Calculated properties

When the gas-phase dissociative ionization e⁻ + α-terpinene → C10H15⁺ (SMILES C[C](C)C1=CC=C(C)CC1) + H + 2 e⁻ (parent molecule: 1-isopropyl-4-methyl-1,3-cyclohexadiene) is calculated with PBE0-D3(BJ)//ωB97X-D3(BJ), the reaction threshold energy from thermochemistry at 0 K is 9.13 eV.
When the Si + Pb system (two neutral atoms in free space) (most stable electronic state found) is calculated with scalar-relativistic r²SCAN, the energy of the next electron configuration found above the lowest at 0.6 Å separation is 0.03 eV, the energy of the next electron configuration found above the lowest at 0.7 Å separation is 0.88 eV, the energy of the next electron configuration found above the lowest at 1.8 Å separation is 0.55 eV, the energy of the next electron configuration found above the lowest at 2 Å separation is 0.21 eV and the energy of the next electron configuration found above the lowest at 2.2 Å separation is 0.43 eV.
When the reaction SiCl2(g) + H* → SiHCl2* (insertion in a surface bond) at a surface Si atom at a step's edge on bilayer-stepped 4H-SiC(000-1):H surface (2.62 nm² simulation cell) is calculated with transition-state theory on ωB97M-V//r²SCAN+rVV10 (remark: not checked against measurements), the base-10 logarithm of the per-site rate (s⁻¹, per free site) of barrier crossing from the gas at 1 Torr and 1100 °C is -0.1, the base-10 logarithm of the per-site rate (s⁻¹, per free site) of barrier crossing from the gas at 1 Torr and 1350 °C is 0.2, the base-10 logarithm of the per-site rate (s⁻¹, per free site) of barrier crossing from the gas at 1 Torr and 1600 °C is 0.5, the log10 of the rate constant in s⁻¹ from the adsorbed state at 1100 °C is 8.5, the log10 of the rate constant in s⁻¹ from the adsorbed state at 1350 °C is 9.1 and the log10 of the rate constant in s⁻¹ from the adsorbed state at 1600 °C is 9.5.
We ran HSE06 on an O vacancy in amorphous InGaZnO4 of low density (4.75 g/cm³) (mean over 5 sites with 2 In + 1 Ga around the O site) (remark: a learned potential made the glass; not checked against measurements; the RPA puts such levels lower in energy) and found that its (2+/0) CTL below the CBM is 0.49 eV and its ε(+2/0) referenced downward from E_CBM, both charge states constrained to one site is 0.49 eV.
We ran harmonic transition-state theory on rev-vdW-DF2 on C2H2* → CHC* + H* on the Si-terminated (10-11) surface of hexagonal MoSi2 (remark: this method missed its lab check on barriers) and found that its log10 of the forward rate constant in s⁻¹ at 200 °C is -0.7, its log10 of the forward rate constant in s⁻¹ at 300 °C is 1.8, its log10 of the forward rate constant in s⁻¹ at 400 °C is 3.5, its log10 of the reverse rate constant in s⁻¹ at 300 °C, per site at unit coverages is 1.7 and its log₁₀ of the surface reaction probability per collision from the gas phase at 300 °C is 0.0.
When gaseous GaH3(thf) (name: trihydrido(tetrahydrofuran)gallium) is calculated with PBE0-D3(BJ)//ωB97X-D3(BJ) (remark: not checked against measurements; the ion is at best metastable; a dipole-bound anion wouldn't show in this basis), the adiabatic electron affinity (AEA) with the anion as a loose complex of fragments is -0.04 eV.
We ran rev-vdW-DF2 on the formation of CH2* and NH* from CH2NH* on (021)-oriented C49-TiSi2 with silicon termination (axis convention a < c < b) (remark: not checked against measurements; the surface itself rearranges) and found that its reaction energy E_rxn, non-interacting separate adsorbates is -0.79 eV.
When Zr(NEtMe)4 adsorbed on hydroxylated hexagonal La2O3(0001), with 10.0 OH per nm² (coverage 0.83 per nm², intact) is calculated with r²SCAN+rVV10 (remark: one of several forms of this termination; the surface is metastable, as it has a lower form; a bond of the surface opens), the total Bader charge summed over the adsorbate atoms, net of nuclear charge is -0.03 e and the vacuum energy level shift on adsorption is 0.96 eV.
We ran rev-vdW-DF2//r²SCAN+rVV10 on the reaction MoF6 → MoF5* + F* at a full inhibitor layer of trimethoxy(propyl)silane (bound by Si(nPr)(OMe)3 → SiC5H13O2* + CH2O* + ½ H2; 2.0 per nm²) on bare W(110) (1.48 nm² cell) (remark: not checked against measurements; the inhibitors move aside, over an unknown barrier) and found that its reaction energy from the separated reactants to the adsorbed products is -2.23 eV.
We ran PBEsol (partly with r²SCAN force constants) + T-matrix and Boltzmann transport on Ru on Al's site in alpha-Al2O3 in R-3c (charge -1, no free-carrier scattering, 1e20 defects/cm³, averaged over directions) (remark: the same calculation in r2SCAN missed its lab check on dopants that give free carriers; the defect's scattering is probably a little low) and found that its κ_lat at 300 K with boundary scattering (L = 20 nm) is 10.5 W m⁻¹ K⁻¹, its κ_lat at 300 K with boundary scattering (L = 100 nm) is 16.0 W m⁻¹ K⁻¹ and its κ_lat at 300 K with boundary scattering (L = 1000 nm) is 22.9 W m⁻¹ K⁻¹.
When B on Ge's site at the perfect screw dislocation in Ge in Fd-3m (Burgers vector 1/2⟨110⟩, line along ⟨110⟩, core structure: glide set, reconstructed with a double period, one defect per 16.1 Å of line) is calculated with r2SCAN, the B nearest-neighbour distance at the dislocation core (q = -1) is 2.1 Å, the Löwdin charge on B at the dislocation core in charge state -1 is -0.58 e, the lowest-energy site to core center distance (q = -1) is 4.3 Å and the ΔV/V (Voronoi) of its most favorable site in the clean core (q = -1) is -3.3 %.
When the gas-phase reaction RhCl(CO)2 + H2 → RhH(CO)2 + HCl is calculated with ωB97M(2)//PBE0-D3(BJ) (remark: not checked against measurements), the molar enthalpy of reaction, Δ_rH_m, at 298 K is 81.0 kJ mol⁻¹.
We ran r2SCAN on Al vacancy migration in NiAl in No. 221 (self-diffusion, chemical potentials bounded by the elemental phases or spontaneous vacancy formation, competing compounds not considered) (remark: this method missed its lab check; an upper bound; diffusion in real samples may be far faster) and found that its diffusion activation energy at the equilibrium vacancy concentration under Ni-rich conditions is 3.00 eV and its diffusion activation energy at the equilibrium vacancy concentration under Al-rich conditions is 4.06 eV.
We ran transition-state theory on optB88-vdW//r²SCAN+rVV10 on the reaction [C4H7O]* + Hf(NEtMe)4 → NEtMe* + [C4H7O]Hf(NEtMe)3* (Hf(NEtMe)4 = tetrakis(ethylmethylamido)hafnium) at a full inhibitor layer of butanal (bound by butanal → C4H7O* + ½ H2; 3.8 per nm²), less one molecule per cell, on bare Ru(0001) (1.57 nm² cell, gas at 10 Pa) (remark: not checked against measurements; with estimated vibrations) and found that its log10 of the first-order rate constant for reaction of the adsorbed species, in s⁻¹, at 250 °C is 0.0.
We ran B2GP-PLYP-D3(BJ)//ωB97X-D3(BJ) on the gas-phase dissociative ionization e⁻ + SiMe(NMe2)3 → Si(NMe2)3 + CH3⁺ + 2 e⁻ (remark: not checked against measurements) and found that its reaction threshold energy from thermochemistry at 0 K is 13.63 eV.
When gaseous GeMe3(SiH3) (name: trimethyl(silyl)germane) is calculated with binary-encounter-Bethe (BEB) theory on Hartree-Fock orbitals with an ωB97M-V threshold (remark: not checked against measurements), the total electron-impact ionization cross section at 10 eV is 0.118 Å², the total electron-impact ionization cross section at 12 eV is 0.707 Å², the total electron-impact ionization cross section at 15 eV is 2.36 Å², the total electron-impact ionization cross section at 20 eV is 6.48 Å², the total electron-impact ionization cross section at 30 eV is 12.1 Å² and the total electron-impact ionization cross section at 50 eV is 16.2 Å².
We ran HSE06 ΔSCF on r²SCAN+rVV10 geometries on an O atom (in C3H8ClOSi; bonded to H and Si; donating an H bond to O) of the adsorbed product of the step O-Si(nPr)Cl2* + H2O → O-Si(nPr)Cl(OH)* + HCl (earlier: Si(nPr)Cl3 binds at O-H and loses Cl as HCl) on amorphous SiO2 surface at a coverage of 4.1 OH per nm² (coverage = 0.69/nm2) (remark: not checked against measurements; one small patch, and a learned potential made the glass; the surface is metastable, as it has a lower form; the product may have lower forms) and found that its E_B(O 1s) − E_B(O 1s of O bonded to 2 H in gas-phase H2O) is -1.72 eV.
We ran HSE06-D3//r²SCAN+rVV10 on WF6 on fluorinated bixbyite In2O3(111) (3.4 bridging F/nm²) (coverage 0.56 per nm², reacted: split into WF5 (on In and O) and F (on In), 1 W-F bond opened) (remark: not checked against measurements; other products may be lower) and found that its reaction energy for chemisorption from the gas, with reaction at the surface (negative = exothermic) is -2.11 eV.
We ran r²SCAN+rVV10 on zinc blende GaN with Mg on 4.17% of the cation sites and Hf on 4.17% of the cation sites (stress-free, one quasi-random Ga44Mg2Hf2N48 cell) and found that its V per cation is 23.03 Å^3.
We ran r²SCAN+rVV10 on a Ru_Ga center in zinc-blende GaSb (remark: the spin is unsure) and found that its unpaired electron count at charge +1 is 0.0, its unpaired electron count at charge 0 is 1, its unpaired electron count at charge -1 is 0.0 and its on-site magnetic moment of Ru in the 0 charge state, integrated over the PAW sphere is 0.55 Bohr magnetons.
We ran HSE06 on r²SCAN+rVV10 geometries on Pca2₁ ZrO2 with 6.25% Co on cation sites, compensated by vacancies on 3.12% of O sites (0 GPa, one Zr30Co2O62 quasirandom supercell, spatially uniform +P to −P switching, tetragonal pathway) (remark: not checked against measurements; probably an upper bound) and found that its transition-state energy for polarization switching, relative to the initial polar state is 24.2 meV per formula unit.
We ran r²SCAN+rVV10 on COS on unpassivated, bare Mo(110) (coverage 0.89 per nm², reacted: split into CO (on Mo) and S (on Mo), 1 S-C bond opened) (remark: this method missed its lab check; other products may be lower) and found that its reaction energy for chemisorption from the gas, with reaction at the surface (negative = exothermic) is -4.90 eV.
We ran PBE0-D3(BJ)//ωB97X-D3(BJ) on the gas-phase ion-pair formation e⁻ + Ti(OEt)4 → Ti(OEt)3⁺ + OEt⁻ + e⁻ (remark: not checked against measurements) and found that its reaction threshold energy from thermochemistry at 0 K is 8.82 eV.
When ZnO in the NaCl (B1) structure containing 50% cadmium on the metal sites (zero external stress, random alloy modelled by one Zn24Cd24O48 SQS) is calculated with HSE06 on r²SCAN+rVV10 geometries (remark: the same calculation in r2SCAN+rVV10 missed its lab check; an electronic state is unsure), the ΔE relative to wurtzite is 164.3 meV per formula unit.